## interstitial H near the interfaces of ZrO2 over SiO2 on Si(001), 6.5 Å into the Si from interface 1, the upper (001) face of Si against SiO2, bonded to 2 Si at charge +1, bonded to 1 Si at charge -1
HSE06 results
remark: one site in one model
net spin polarization N↑ − N↓ in charge state 0: 1 μ_B
distance from the H atom to its nearest bonded neighbor, Si, in the 0 charge state: 1.617 Å
intrinsic atomic orbital (IAO) partial charge of H in charge state 0: -0.11 e
largest atomic Hirshfeld spin population, on Si, charge state 0: 0.19 μ_B

## InGaZnO4 (amorphous, quench rate = 270 K/ps), O atom (bonded to 1 In, 2 Ga and 1 Zn; to 1 In, 1 Ga and 1 Zn without the defect; 2.67 Å from the defect) at an O vacancy holding one H (charge +1; as H on metal; the missing O was bonded to 1 In and 2 Zn; nearest metals Zn at 1.8 Å, In at 2.2 Å, Zn at 2.3 Å, In at 2.8 Å and Ga at 3.1 Å)
r2SCAN results
remark: such values missed their lab check; a learned potential made the glass; includes a lasting rearrangement of the glass
C_Q(¹⁷O): -3.81 MHz
quadrupolar asymmetry: 0.70

## reaction Al(CH3CH(CH2)CH3)3(g) + Co(acac)2(g) → CoAl(s) + 3 CH3C(CH2)CH3(g) + 2 CH3CCH(g) + 4 CO(g) + 9/2 H2(g), acac: acetylacetonate
ωB97M(2) with measured sublimation enthalpies and rev-vdW-DF2's formation energy of the solid results
remark: the same calculation in ωB97M-V missed its lab check
reaction enthalpy at 298 K: 8.20 eV

## Si(100)-(2×1), with one H on each dimer atom, band of the Si-H stretch of SiH bonded to three Si (4 modes per cell) at the reacting site before the step Si-H* + SiCl4 → Si-SiCl3* + HCl, 1.2 nm² cell
PBEsol results
mean harmonic wavenumber weighted by IR intensity: 2097 cm⁻¹

## a free-standing (111) film of 5 cation layers cut from non-polar orthorhombic (Pbcn) HfO2, indexed on a 4.9 × 5.7 × 5.2 Å cell, in-plane lattice relaxed, with areas as cut, bare
r2SCAN on r2SCAN+rVV10 geometries results
remark: not checked against measurements
bulk energy of the parent phase with respect to monoclinic P21/c bulk: 92.7 meV per cation

## oxygen interstitial near the heterointerface of an amorphous SiO2 film on amorphous InGaZnO4, 6.2 Å into the amorphous InGaZnO4 from interface 2, bonded to 1 In + 1 O + 1 Zn at charge +2, bonded to 2 Ga + 1 In + 1 Zn at charge -2, Fermi level at the VBM of amorphous InGaZnO4, against O2 molecules
r2SCAN results
remark: one site in one model; not checked against measurements
ΔHf (q = +1): 0.85 eV
ΔHf (q = -1): 2.40 eV

## substitutional F on the O site in amorphous Ga-Zn-O (Ga:Zn = 1:5), mean over sites
r2SCAN results
remark: a learned potential made the glass; not checked against measurements
reaction energy for filling the oxygen vacancy with ½F2 (charge state 0 → +1, Fermi level at the CBM, negative if favorable): -4.35 eV
reaction energy for filling the oxygen vacancy with ½F2 (charge state +2 → +1, Fermi level at the CBM, negative if favorable): -4.69 eV

## single I_Si defect 1.9 Å beneath the Si-terminated NbSi2(10-12) surface
r2SCAN+rVV10 on rescaled rev-vdW-DF2 geometries results
remark: the same calculation in rev-vdW-DF2 missed its lab check on pure metals; metastable, as a structure with a displaced host atom lies over 1 eV lower
substitution energy ΔE_sub (I source: HI gas minus 0.5 H2, Si sink: solid Si): 2.64 eV
energy change on moving the impurity to this site from an equivalent site 4.1 Å below the surface: -0.64 eV

## MnCl2(10-14), reaction Mn(TMEDA)* + 2 Cl* → Mn vacancy + MnCl2(TMEDA)(g) (TMEDA = tetramethylethylenediamine) at a top Mn atom (originally bonded to 5 Cl), 1.58 nm² cell
HSE06-D3(BJ)//r2SCAN+rVV10 results
remark: not checked against measurements
energy to desorb the etch product: 2.58 eV

## the reaction CHCHCHCHC* → CHCHCHCH* + C* on Si-terminated C54-TiSi2(111)
RPBE//rev-vdW-DF2 results
remark: not checked against measurements; the surface itself rearranges
ΔEr (each adsorbed species calculated separately): 0.68 eV

## reaction Co(Me-amd)2(g) + 2 SiH3N(CH3)2(g) → CoSi2(s) + HMe-amd(g) + CH3NCNCH3(g) + 2 HN(CH3)2(g) + 1/2 C2H4(g) + 2 H2(g), HMe-amd: N,N'-dimethylacetamidine, Me-amd: N,N'-dimethylacetamidinate
RPBE//rev-vdW-DF2 results
remark: this method missed its lab check, putting depositions too far uphill
reaction energy without zero-point or thermal corrections: -1.13 eV
reaction free energy at 200 °C with each gas at 1 bar: -3.17 eV
reaction free energy at 300 °C with each gas at 1 bar: -3.59 eV
reaction free energy at 400 °C with each gas at 1 bar: -4.00 eV

## Si0.5Ge0.5(100)(2×1) at 1 ML H coverage (one H on each dimer atom), reaction aniline → NHPh* + H* (by N-H scission, opening one of the surface's Si-Ge bonds), 1.22 nm² cell
ωB97M-V//r2SCAN+rVV10 results
remark: r2SCAN+rVV10 missed its lab check on barriers; one random arrangement of the alloy
activation barrier relative to the adsorbed state: 0.92 eV
TS energy relative to separated reactants: 0.43 eV

## B-Ta2O5, Re at the Ta position
r2SCAN results
remark: the spin is unsure
number of unpaired electrons (q = +2): 0.0
number of unpaired electrons (q = +1): 1
number of unpaired electrons (q = 0): 2
number of unpaired electrons (q = -1): 3
number of unpaired electrons (q = -2): 2
number of unpaired electrons (q = -3): 1

## Pd3Be [Cmcm], r2SCAN structure, axes a < c < b
HSE06 + Boltzmann transport with a constant mean free path results
remark: not checked against measurements
transverse orbital magnetoresistance Δρ/ρ at Bλ = 100 T nm (averaged over three axes): 1.5 %
transverse orbital magnetoresistance Δρ/ρ at Bλ = 1000 T nm (averaged over three axes): 34 %
longitudinal orbital magnetoresistance Δρ/ρ at Bℓ = 100 T nm, averaged over three axes: 0.86 %
longitudinal orbital magnetoresistance Δρ/ρ at Bℓ = 1000 T nm, averaged over three axes: 16 %

## gaseous Cu(NHMe)⁺, doublet, cation of: (methylamido)copper
ωB97X-D3(BJ) results
zero-point energy: 1.424 eV
lowest harmonic wavenumber ν̃_min: 99 cm⁻¹
ω_max (harmonic): 3508 cm⁻¹

## gas-phase Rh(CO)(NO)⁺ production via e⁻ + Rh(CO)2(NO) → Rh(CO)(NO)⁺ + CO + 2e⁻
ωB97M-V//ωB97X-D3(BJ) results
remark: not checked against measurements; unsure, as CCSD(T) disagrees; the double hybrid and the other functionals disagree
0 K thermochemical threshold energy: 9.16 eV